Simulation summary

r²SCAN + spin-orbit coupling + Boltzmann transport with a constant mean free path run on ZrNiSi (space group Pnma, No. 62), at the r2SCAN equilibrium geometry, lattice constants ordered b < a < c (remark: the same calculation in r2SCAN missed its lab check) finished: normal Hall coefficient at 295 K (low field along a, negative for n-type conduction) = -110 ×10⁻¹⁰ m³/C, ordinary Hall coefficient for B ∥ b and ω_cτ ≪ 1 at 295 K (R_H < 0 for electrons) = 5.21 ×10⁻¹⁰ m³/C, initial slope dρ_H/dB of the ordinary Hall resistivity at 295 K for B ∥ c (negative if electron-like) = 49.0 ×10⁻¹⁰ m³/C, orientation-averaged normal Hall coefficient at 295 K (low field, negative for n-type conduction) = -18.7 ×10⁻¹⁰ m³/C
r²SCAN on r²SCAN+rVV10 geometries run on Ir(111) with a quarter monolayer of O adsorbed at fcc hollows in a (2×2) pattern, intact adsorbed WCl5, surface coverage 0.98 nm⁻² (remark: a bond of the surface opens) finished: post-adsorption work function φ = 5.83 eV
HSE06 run on interstitial molecular O2 in amorphous In-Ga-Zn-O with In:Ga:Zn of 4:1:1 (remark: a learned potential made the glass; not checked against measurements, and a related check on crystals missed) finished: standard deviation of the (0/-2) charge transition level across sites adjacent to voids = 0.19 eV, standard deviation of the (0/-1) charge transition level across sites adjacent to voids = 0.19 eV, standard deviation of the (-1/-2) charge transition level across sites adjacent to voids = 0.36 eV
r2SCAN run on La,Ta-codoped polar orthorhombic Hf0.5Zr0.5O2 (Pca2₁) with 6.25% La and 6.25% Ta on the cation sites, zero stress, single Hf14Zr14La2Ta2O64 SQS, homogeneous polarization switching via the tetragonal phase (remark: the same calculation in r2SCAN+rVV10 missed its lab check; real films switch at far lower fields) finished: ideal coercive field from the steepest point of the switching energy profile, forward = 9.0 MV/cm, theoretical intrinsic coercivity from the steepest slope of the polarization-reversal path, backward = 11.5 MV/cm
r²SCAN+rVV10 run on a free-standing (111) film of 5 cation layers cut from polar orthorhombic (Pca21) HfO2, polar axis c, in-plane lattice relaxed, with areas as cut, with 1 × (OH⁻ added on the positive face and H⁺ added on the negative face) per 45 Å² cell (remark: not checked against measurements) finished: ECoN in cation layer 1 (numbered from the positive face of the polarization) = 6.2, ECoN in cation layer 2 (numbered from the positive face of the polarization) = 6.8, ECoN in cation layer 3 (numbered from the positive face of the polarization) = 6.8, ECoN in cation layer 4 (numbered from the positive face of the polarization) = 6.8, ECoN in cation layer 5 (numbered from the positive face of the polarization) = 5.9
ωB97M-V//ωB97X-D3(BJ) run on gaseous HfO(OH)2, name: dihydroxooxohafnium finished: cation relaxation energy (E_relaxed − E_neutral geometry) = -1.07 eV, energy of the relaxed anion relative to the anion at the neutral geometry = -0.10 eV
HISS run on wurtzite gallium mononitride, arsenic incorporated on the gallium sublattice, overall spin moment 1 μB when the defect charge is +1, 0 μB when it is 0 (remark: one charge is never the lowest (negative U); from an extrapolated curve; such barriers missed their lab check, and real ones can be far lower) finished: classical electron capture barrier at charge +1 from the configuration coordinate diagram = 0.00 eV, classical hole trapping barrier from configuration-coordinate potential energy curves, defect charge 0 before capture = 0.66 eV
HSE06 ΔSCF on r²SCAN+rVV10 geometries run on a-InGaZnO4 functionalized with OH at 6.9 groups/nm², C atom (bonded to H, 2 C and Hf; one of 5 alike) of intact adsorbed HfCp(NMe2)3, surface coverage 0.86 nm⁻² (remark: its lab check passed, but had no case like this; one small patch, and a learned potential made the glass; the surface is metastable, as it has a lower form) finished: C 1s BE (vs. E_vac of the adsorbate-free surface, one-point calibration to experiment) = 289.67 eV
r²SCAN+rVV10 run on free-standing Hf0.5Zr0.5O2 slab (parent phase: polar orthorhombic Pca21, orientation: (111), cation layers: 5), polar axis c, Hf and Zr in alternate planes, at -3% biaxial strain, with 1 × (OH⁻ added on the positive face and H⁺ added on the negative face) per 43 Å² cell (remark: not checked against measurements; sensitive to the arrangement of H; the k-mesh can miss a band edge) finished: IP of the P+ surface = 6.59 eV, ionisation energy at the polarisation's negative face = 6.53 eV, EA (positive polar face) = 2.15 eV, electron affinity of the negative polar surface = 2.09 eV, calculated electronic band gap (counting any surface states) = 4.44 eV
PBEsol run on fully passivated Si(100)-2×1 with one OH on each dimer atom along one side of the row and one H on each along the other, band of the Hf-Cl stretch of Cl bonded to Hf (2 modes per cell) at the reacting site after the step O-H* + HfCl4 → O-HfCl3* + HCl, cell area 1.2 nm² (remark: not checked against measurements; the product may have lower forms; rough, from few k-points) finished: infrared intensity per cell, sum of the two in-plane polarizations = 150 km/mol
PBEsol ΔSCF on r²SCAN+rVV10 geometries run on bare TiN(100), surface Ti atom (bonded to 5 N, and to O of the adsorbate; 0.1 Å below the adsorbate-free surface's top heavy atom; one of 2 alike) beside intact adsorbed acetylacetone (enol), coverage 0.86 per nm² (remark: its lab check passed, but had no case like this; its calibration, in a metal, may not carry over) finished: binding energy E_b of the titanium 2p3/2 level with respect to the Fermi energy after calibration to one experimental line = 455.00 eV
HSE06 on r²SCAN+rVV10 geometries run on zinc-blende-type ZnO alloyed with Sr at a cation fraction of 25%, fully relaxed, single Zn36Sr12O48 SQS (remark: not checked against measurements) finished: valence band offset relative to the wurtzite phase (anion-aligned) = 0.00 eV, CBO with respect to the wurtzite phase (anion-aligned, positive if higher than in wurtzite) = -0.07 eV
HSE06 on r²SCAN+rVV10 geometries run on unsupported 8-cation-layer ZrO2 (011) slab cleaved from the monoclinic P21/c phase, bare slab subjected to a biaxial strain of +3% (remark: not checked against measurements; the k-mesh can miss a band edge) finished: E_vac − E_CBM(bulk) averaged over both faces = 1.60 eV
rev-vdW-DF2 run on Ru–CO bond cleavage in adsorbed Ru(CO), giving Ru* + CO*, on Ru(10-11) (remark: this method puts whole depositions too far uphill) finished: Δ_rE for separately adsorbed species = -0.08 eV
r²SCAN-D4//PBE0-D3(BJ) run on gas-phase reaction MoO2Cl2(OH2) → MoO2Cl2 + H2O (remark: this method missed its lab check) finished: bond dissociation energy at 298 K (as an enthalpy) = 33.0 kJ mol⁻¹
r2SCAN run on an extra Cu atom in amorphous WN, relaxed from the largest voids, mean over sites (remark: this method missed its lab check; a learned potential made the glass; other atoms move most in some hops; single hops understate the barrier to diffusion) finished: lowest single-hop migration barrier = 0.90 eV, solution energy at the transition state of the lowest-barrier hop (bulk Cu reference) = 1.80 eV
PBEsol run on aluminum-doped Hf0.5Zr0.5O2 in the polar Pca2_1 phase, Al on 6.25% of cation sites with compensating V_O on 1.56% of O sites, (001) film, -2% biaxial strain, Hf15Zr15Al2O63 SQS cell, homogeneous polarization switching with polar and spacer layers interchanged (remark: the same calculation in r2SCAN+rVV10 missed its lab check; real films switch at far lower fields) finished: ideal coercive field from the steepest point of the switching energy profile, forward = 9.1 MV/cm, theoretical intrinsic coercivity from the steepest slope of the polarization-reversal path, backward = 3.9 MV/cm
r²SCAN on r²SCAN+rVV10 geometries run on α-cristobalite SiO2(101) surface with 4.9 single silanol groups per nm², surface O atom (bonded to Si, and to Al of the adsorbate; 0.3 Å below the adsorbate-free surface's top heavy atom) beside the adsorbed product of the step O-SiMe3* + Al2Me6 → O-Al2Me5* + SiMe4 (earlier: SiMe3(NMe2) binds at O-H and loses NMe2 as HNMe2), surface coverage 0.61 nm⁻² (remark: the product may have lower forms) finished: ground-state q_Bader(O) = -1.64 e, Bader atomic charge q(O) in the core-hole final state, hole charge counted = -0.91 e
transition-state theory on PBEsol with r²SCAN+rVV10's prefactor run on a single Cl adatom on graphene (remark: the same calculation in r2SCAN+rVV10 missed its lab check on barriers; only a scale, as the barrier is under 3 kT) finished: adatom hop rate per path along the easy diffusion direction at 25 °C = 4.8e+11 s⁻¹, adatom hop rate per path along the easy diffusion direction at 100 °C = 5.3e+11 s⁻¹, adatom hop rate per path along the easy diffusion direction at 250 °C = 5.9e+11 s⁻¹, adatom hop rate per path along the easy diffusion direction at 400 °C = 6.3e+11 s⁻¹
r2SCAN run on amorphous mixed oxide of indium, gallium and zinc in the atomic proportions 4:2:3, 12 O atoms (those within 4 Å of the defect) at an O vacancy holding one H (charge +1; as H on metal; the missing O was bonded to 1 In, 1 Ga and 2 Zn; nearest metals Zn at 1.8 Å, Zn at 2.1 Å, In at 2.5 Å, Ga at 2.9 Å and Zn at 3.4 Å) (remark: not checked against measurements; a learned potential made the glass; without the cell's charged background, about 0.2 eV higher per unit of positive charge) finished: mean O 1s binding energy shift in the initial-state approximation, relative to the same atoms without the defect = 0.08 eV
ωB97M-V without VV10//ωB97X-D3(BJ) run on gaseous InMe2(CF3), name: dimethyl(trifluoromethyl)indium finished: μ = 3.74 D
PBEsol run on [001] symmetric tilt grain boundary Σ17(410) of body-centred cubic Mo (remark: not checked against measurements) finished: work of separation = 4.95 J/m2
r²SCAN+rVV10 run on adsorbed MoO2Cl2 on clean CoSi2(111) with a Si–Co–Si triple layer as the outermost layer, associative (non-dissociative) adsorption at 0.91 nm⁻² (remark: not checked against measurements; partly dissociated, with a bond stretched by over 18%) finished: adsorption energy, negative when adsorption is favourable = -3.44 eV
RPBE//rev-vdW-DF2 run on reaction star-C4* → CCC* + C* on Al/Ir-terminated IrAl(110), star-C4: three bare carbon atoms around a fourth finished: transition-state energy relative to the adsorbed reactant = 0.74 eV